| crystal | symmetry | method | result |
|---|---|---|---|
| TaPdPtCu intermetallic | I-4m2 | DFT-r2SCAN | asymmetry parameter of the electric field gradient at Cu 0.00; magnitude of the Cu quadrupole coupling constant 3.32 MHz; highest nuclear quadrupole resonance frequency of copper 1.66 MHz |
| EuRu4P12 | Im-3 | DFT-r2SCAN | asymmetry parameter of the electric field gradient at P 0.72 |
| Ca12PtZn6 intermetallic | Im-3 | DFT-r2SCAN | asymmetry parameter of the electric field gradient at Zn 0.85; magnitude of the Zn quadrupole coupling constant 10.0 MHz; highest nuclear quadrupole resonance frequency of zinc 2.72 MHz |
| cesium strontium lead fluoride (Cs4SrPb3F12) | Im-3m | DFT-r2SCAN | asymmetry parameter of the electric field gradient at Pb 0.00 |